Computed values

According to PET-MAD-S 1.6 (machine-learned potential), HgAl8 in I4/mmm has an energy of formation of 0.1 eV/atom.
According to GGA-PBEsol, HfNb2In in P4/mmm has an energy of formation of -0.1 eV/atom.
According to PET-OMAD-S (machine-learned potential), Sr2ZnAsSb in Cmc2_1, #36 has an energy of formation of -0.9 eV/atom.
According to LDA, Ti2AuAg in I4/mmm, #139 (remark: doubtful: it includes the strain energy of another functional's geometry) has an energy of formation of -0.2 eV/atom.
According to SevenNet-0 (machine-learned potential), ZrFe6P4 in P-6m2, #187 has an energy of formation of -0.7 eV/atom.
According to MACE-MPA-0 (machine-learned potential), PtIn2SnO6 in R3, #146 has an energy of formation of -1.3 eV/atom.
At the MACE-MPA-0 (machine-learned potential) level, PbS2 (lead(IV) sulfide) in Pnma, #62 (remark: doubtful: it relaxed to a cell whose proportions differ from the given one's by over 8%) shows an energy of formation of -0.3 eV/atom.
At the RPA@r²SCAN level, Sr2PdCd in P4/mmm, #123 shows an energy of formation of -0.4 eV/atom.